First-principles data

[r²SCAN+rVV10] ordered Cd0.5Zn0.5Se in #115, neutral V_Cd: change in total cell magnetization due to one vacancy = 0.00 μ_B
[r²SCAN+rVV10] Cu2CdSnTeSe3 in Cm, neutral Cu vacancy: change in total cell magnetization due to one vacancy = 0.00 μ_B
[r²SCAN+rVV10] HfGeTe3 in #62, neutral V_Te: change in total cell magnetization due to one vacancy = 0.00 μ_B
[DFT (r2SCAN)] Dy2InTe in #194, neutral V_In (remark: 4f moments left out): change in total cell magnetization due to one vacancy = 0.00 μ_B
[r²SCAN+rVV10] PbSb2Te4 in #166, neutral V_Sb: change in total cell magnetization due to one vacancy = 0.00 μ_B
[r²SCAN+rVV10] Cu2InGaTe4 in I-4, neutral Cu vacancy: change in total cell magnetization due to one vacancy = 0.00 μ_B
[DFT (r2SCAN)] Zr3NbN2 in Cmcm, neutral N vacancy: change in total cell magnetization due to one vacancy = 0.00 μ_B
[DFT (r2SCAN)] CaMgPd in #62, neutral V_Ca: change in total cell magnetization due to one vacancy = 0.00 μ_B
[r²SCAN+rVV10] CdZn4Te4S in #44, neutral V_Cd (remark: unsure): change in total cell magnetization due to one vacancy = 0.00 μ_B
[DFT (r2SCAN)] MgNbPt2 in #123, neutral V_Nb: change in total cell magnetization due to one vacancy = 0.00 μ_B
[DFT (r2SCAN)] Pa2AuZn3 in #69, neutral V_Zn: change in total cell magnetization due to one vacancy = 1.44 μ_B
[r²SCAN+rVV10] AgCd2InSe4 in #121, neutral V_Se: change in total cell magnetization due to one vacancy = 0.00 μ_B
[r²SCAN+rVV10] Ag3Cd2F7 in #36, neutral V_Ag (remark: unsure): change in total cell magnetization due to one vacancy = 0.00 μ_B
[r²SCAN+rVV10] Nd2AgSe in R-3m, neutral Ag vacancy (remark: 4f moments left out): change in total cell magnetization due to one vacancy = 0.00 μ_B
[DFT (r2SCAN)] Ba2VN3 in #64, neutral v_N: change in total cell magnetization due to one vacancy = 0.00 μ_B
[DFT (r2SCAN)] Sr2PtZn3 in #69, neutral V_Zn: change in total cell magnetization due to one vacancy = 0.00 μ_B
[r²SCAN+rVV10] Ga2Te3 in #9, neutral V_Ga: change in total cell magnetization due to one vacancy = 0.31 μ_B
[DFT (r2SCAN)] CaPdIn4 in #63, neutral V_Ca: change in total cell magnetization due to one vacancy = 0.00 μ_B
[DFT (r2SCAN)] NaTaN2 in I-42d, neutral Ta vacancy: change in total cell magnetization due to one vacancy = 1 μ_B
[r²SCAN+U] ZnNiGeO4 in P4122, neutral O vacancy: change in total cell magnetization due to one vacancy = 0.00 μ_B
[DFT (r2SCAN)] GaIrO4 in I41md, neutral O vacancy: change in total cell magnetization due to one vacancy = 0.15 μ_B
[hybrid DFT (HSE06)] BaGa2As2O7 in #155, neutral V_O: change in total cell magnetization due to one vacancy = 0.00 μ_B
[r²SCAN+rVV10] CaSnSe2 in #166, neutral V_Se: change in total cell magnetization due to one vacancy = 0.00 μ_B
[DFT (r2SCAN)] Ti3AsN in #63, neutral V_N: change in total cell magnetization due to one vacancy = 0.00 μ_B
[DFT (r2SCAN)] CaAg2Bi2 in Cmcm, neutral Ca vacancy: change in total cell magnetization due to one vacancy = 0.00 μ_B
[DFT (r2SCAN)] Fe2Pt3Al in #65, neutral V_Fe: change in total cell magnetization due to one vacancy = -3.36 μ_B
[r²SCAN+rVV10] La3AuN in Pnma, neutral N vacancy: change in total cell magnetization due to one vacancy = 0.00 μ_B
[DFT (r2SCAN)] Ti4NiSi in P4/mcc, neutral Ni vacancy: change in total cell magnetization due to one vacancy = 0.00 μ_B
[DFT (r2SCAN)] Y3N2 in #166, neutral V_N: change in total cell magnetization due to one vacancy = 0.99 μ_B
[r²SCAN+rVV10] As2TeSe2 in #14, neutral V_Se: change in total cell magnetization due to one vacancy = 0.00 μ_B
[DFT (r2SCAN)] Ti5MoN6 in #12, neutral V_N: change in total cell magnetization due to one vacancy = 0.00 μ_B
[DFT (r2SCAN)] Cu2ZnSiTe2S2 in #5, neutral V_Te: change in total cell magnetization due to one vacancy = 0.00 μ_B